According to HSE06 hybrid DFT, the (0001) surface of Ba2NH (barium nitride hydride) [R-3m] (half a plane of H termination above Ba, from the bulk band edges) has an ionisation energy of 3.91 eV. At the r2SCAN meta-GGA level, neutral Vac_Au in AuCa2Si3Zn4 [P-4m2] (Au-rich conditions) shows an E_form of 1.18 eV.